First-principles data

PW91 run on δ-Al3Ni2, uniaxial strain ∥ [0001]: +1.6% finished: density of states within about 0.2 eV of the Fermi level = 0.267 states/eV per atom
PET-MAD-S 1.6 (machine-learned potential) run on rock-salt indium nitride finished: shear modulus (Hill average) = 105.9 GPa, Young's modulus (Hill average) = 267.3 GPa, elastic constant C11 = 286.6 GPa, elastic constant C12 = 137.9 GPa, elastic constant C44 = 134.2 GPa, Poisson's ratio (Hill average) = 0.262
GFN1-xTB (tight binding) run on SiGe in I-4m2, +3% uniaxial strain along [110] finished: calculated smallest direct gap = 0.288 eV
PET-OMAD-S (machine-learned potential) run on Pb2ZrSnO6 in Amm2 finished: volume = 14.1 Å³/atom
PET-MAD-S 1.6 (machine-learned potential) run on Sc2TaNbRu4Si4 in Pm, +1.12% shear strain between [001] and [100] finished: energy relative to the unstrained cell = 0.498 meV/atom, shear stress = 0.920 GPa
DFT (PBEsol) run on KInBrI in R3m, at 1.5 GPa finished: electron effective mass = 0.38 m_e
PET-MAD-S 1.6 (machine-learned potential) run on Cu1 Sn4 in Ccce, #68 (remark: doubtful: it relaxed to a cell whose proportions differ from the given one's by over 8%) finished: bulk modulus = 58 GPa
MACE-MPA-0 (machine-learned potential) run on Ba1 Hf2 O6 Sr1 in P4/mmm, #123, (001) in-plane biaxial strain of +0.8% finished: volume = 14.7 Å³/atom